DFT results

Formula & System & Method & Remark & avg. Se-host bond length (Se in atomic layer 3) [angstrom] \\
\hline
bare GaAs(111)B-(2×2) & neutral Se atom on As's site, 1.66 nm² supercell & r2SCAN+rVV10 & includes a rearrangement of the surface; its electronic state is in doubt & 2.52 \\